At the r²SCAN+U level, Rb₂UCl₆ in No. 12 shows a centre of gravity of the occupied Cl 3p states with respect to the top of the valence band of -2.55 eV. According to r²SCAN+rVV10, La₄Te₃S₄ in No. 12 has a centre of gravity of the occupied Te 5p states with respect to the top of the valence band of -1.40 eV, a S 3p orbital occupancy per atom of 4.7 and a centre of gravity of the occupied S 3p states with respect to the top of the valence band of -1.88 eV. At the r²SCAN+rVV10 level, RbAgScBr₅ in No. 15 shows a centre of gravity of the occupied Br 4p states with respect to the top of the valence band of -2.07 eV. According to r²SCAN+rVV10, K₃Cu₃Ta₂Se₈ in No. 15 has a centre of gravity of the occupied Se 4p states with respect to the top of the valence band of -2.62 eV. At the r²SCAN+rVV10 level, Fr₂Sn₃Te₅ in No. 12 shows a centre of gravity of the occupied Te 5p states with respect to the top of the valence band of -2.05 eV. At the r²SCAN+rVV10 level, K₂TlCuBr₄ in No. 63 shows a centre of gravity of the occupied Cu 3d states with respect to the top of the valence band of -0.59 eV, a Br 4p orbital occupancy per atom of 5.6 and a centre of gravity of the occupied Br 4p states with respect to the top of the valence band of -2.74 eV. According to r²SCAN+rVV10, K2AgTaS4 in Fddd has a centre of gravity of the occupied S 3p states with respect to the top of the valence band of -2.08 eV. At the r²SCAN+U level, CsUCl4 in C2/c shows a centre of gravity of the occupied Cl 3p states with respect to the top of the valence band of -3.59 eV.